[r²SCAN+rVV10 shifted to the HSE06 gap] trigonal Rb2NaRhBr6 in P-3m1: refractive index at long wavelengths = 1.89, electronic permittivity = 3.57, refractive index at 589 nm = 1.97, birefringence at long wavelengths = 0.034, birefringence at 589 nm = 0.049, Abbe number = 14
[r²SCAN+rVV10 shifted to the HSE06 gap] monoclinic C16H14 in P21: refractive index at long wavelengths = 1.86, electronic permittivity = 3.45, refractive index at 589 nm = 1.93, birefringence at long wavelengths = 0.167, birefringence at 589 nm = 0.206, Abbe number = 16
[r²SCAN shifted to the HSE06 gap] Tl2WO4 in P-3m1: refractive index at long wavelengths = 2.06, electronic permittivity = 4.25, refractive index at 589 nm = 2.13, birefringence at long wavelengths = 0.004, birefringence at 589 nm = 0.012, Abbe number = 23; vs experiment: Tl2WO4 (phase not stated): refractive index = 2.08 (at 589 nm)
[r²SCAN+rVV10 shifted to the HSE06 gap] monoclinic InSbI4 in C2/m: refractive index at long wavelengths = 2.71, electronic permittivity = 7.34, refractive index at 589 nm = 3.07, birefringence at long wavelengths = 0.063, birefringence at 589 nm = 0.314, onset of direct absorption at 1 per μm = 1.57 eV
[r²SCAN+rVV10 shifted to the HSE06 gap] monoclinic K2CaPaS4 in P2/m: refractive index at long wavelengths = 2.07, electronic permittivity = 4.27, refractive index at 589 nm = 2.17, birefringence at long wavelengths = 0.111, birefringence at 589 nm = 0.166, onset of direct absorption at 1 per μm = 2.33 eV
[r²SCAN+rVV10 shifted to the HSE06 gap] monoclinic CsCeAgSe3 in P21/m: refractive index at long wavelengths = 2.57, electronic permittivity = 6.60, refractive index at 589 nm = 2.92, birefringence at long wavelengths = 0.431, birefringence at 589 nm = 0.579, onset of direct absorption at 1 per μm = 1.23 eV
[r²SCAN+U shifted to the HSE06 gap] trigonal BaCr(PO4)2 in P-3: refractive index at long wavelengths = 1.99, electronic permittivity = 3.97, refractive index at 589 nm = 2.47, birefringence at long wavelengths = 0.030, birefringence at 589 nm = 0.322, onset of direct absorption at 1 per μm = 2.15 eV
[r²SCAN+U shifted to the HSE06 gap] tetragonal Sr2CrO3Cl in P4/nmm: refractive index at long wavelengths = 1.92, electronic permittivity = 3.67, refractive index at 589 nm = 1.95, birefringence at long wavelengths = 0.008, birefringence at 589 nm = 0.004, Abbe number = 34
[r²SCAN+rVV10 shifted to the HSE06 gap] triclinic C12H10Cl2CsN2O4 in P-1: refractive index at long wavelengths = 2.18, electronic permittivity = 4.75, refractive index at 589 nm = 1.95, birefringence at long wavelengths = 0.696, birefringence at 589 nm = 1.027, onset of direct absorption at 1 per μm = 0.78 eV
[r²SCAN shifted to the HSE06 gap] monoclinic AgV3O8 in P21/m: refractive index at long wavelengths = 2.42, electronic permittivity = 5.85, refractive index at 589 nm = 2.64, birefringence at long wavelengths = 0.276, birefringence at 589 nm = 0.387, onset of direct absorption at 1 per μm = 2.32 eV
[r²SCAN+U shifted to the HSE06 gap] Mg3FeCr8O16 in P1: refractive index at long wavelengths = 2.07, electronic permittivity = 4.29, refractive index at 589 nm = 2.13, birefringence at long wavelengths = 0.014, birefringence at 589 nm = 0.021, Abbe number = 23
[r²SCAN shifted to the HSE06 gap] Na2Li2PaS4 in C2/m: refractive index at long wavelengths = 2.05, electronic permittivity = 4.19, refractive index at 589 nm = 2.13, birefringence at long wavelengths = 0.105, birefringence at 589 nm = 0.125, onset of direct absorption at 1 per μm = 2.56 eV
[r²SCAN+rVV10 shifted to the HSE06 gap] tetragonal CsBr4Cl in I41/amd: refractive index at long wavelengths = 2.56, electronic permittivity = 6.55, refractive index at 589 nm = 3.87, birefringence at long wavelengths = 1.302, birefringence at 589 nm = 2.962, onset of direct absorption at 1 per μm = 2.37 eV
[r²SCAN shifted to the HSE06 gap] tetragonal BaPtCm2O5 in P4/mbm: refractive index at long wavelengths = 2.30, electronic permittivity = 5.30, refractive index at 589 nm = 2.38, birefringence at long wavelengths = 0.037, birefringence at 589 nm = 0.047, Abbe number = 23
[r²SCAN shifted to the HSE06 gap] cubic RhSbTe in P213: refractive index at long wavelengths = 4.62, electronic permittivity = 21.4, refractive index at 589 nm = 5.33, onset of direct absorption at 1 per μm = 1.00 eV, calculated onset above band gap = 0.25 eV, onset of direct absorption at 10 per μm = 1.36 eV
[r²SCAN+rVV10 shifted to the HSE06 gap] RbAgTcCl6 in P-31c: refractive index at long wavelengths = 1.86, electronic permittivity = 3.48, refractive index at 589 nm = 1.98, birefringence at long wavelengths = 0.081, birefringence at 589 nm = 0.155, onset of direct absorption at 1 per μm = 2.63 eV